[TM] NbCo2 in Fd-3m: formation enthalpy = -0.15 eV atom⁻¹; vs expt.: formation enthalpy -13.7 kcal/mol, or -0.198 eV/atom (298 K)
[hybrid DFT (HSE06)] Al₈Fe₂CoMn in P4/mmm, 1/1 SL: formation enthalpy = -0.10 eV atom⁻¹
[DFT (r2SCAN)] ordered Si₀.₅Ge₀.₅S₂ in Pc, 2/2 SL: formation enthalpy = -0.58 eV atom⁻¹
[DFT (r2SCAN)] Ru₂BC in P-6m2, 3/3 SL: formation enthalpy = 0.07 eV atom⁻¹
[PET-OMat-S (machine-learned potential)] Cu₂GeTeSe₂ in Cmc2₁: formation enthalpy = -0.19 eV atom⁻¹
[DFT (r2SCAN)] Au₄K₂AsP in I-4, 1/1 SL: formation enthalpy = -0.39 eV atom⁻¹
[r2SCAN+rVV10] cobalt(II) selenide (CoSe), nanosheet: formation enthalpy = -0.04 eV atom⁻¹
[hybrid DFT (HSE06)] HgZnMg₄As₄ in P3m1, 2/2 SL: formation enthalpy = -0.50 eV atom⁻¹
[PET-MAD-S 1.6 (machine-learned potential)] TiPbS₃ in Pm-3m: formation enthalpy = -1.01 eV atom⁻¹
[DFT (r2SCAN)] Cu3Ni3Sn2 in P-6m2, 1 + 1 superlattice: formation enthalpy = -0.06 eV atom⁻¹
[PET-OMat-S (machine-learned potential)] IrCoNb₂Si₂ in P-4m2, 1/1 SL: formation enthalpy = -0.62 eV atom⁻¹
[hybrid DFT (HSE06)] GaHf₂C in R3m: formation enthalpy = -0.82 eV atom⁻¹
[DFT (PBEsol)] MgNb2C in R-3m: formation enthalpy = -0.31 eV atom⁻¹
[r2SCAN+rVV10] dichromium carbide (Cr₂C) in I4/mcm: formation enthalpy = 0.17 eV atom⁻¹
[DFT (LDA)] FeMoTi₆ in Pm-3 (remark: doubtful: it includes the strain energy of another functional's geometry): formation enthalpy = 0.00 eV atom⁻¹
[PET-OMat-S (machine-learned potential)] TiCr₂Te₂Se₂ in Cm, 1/1 SL: formation enthalpy = -0.51 eV atom⁻¹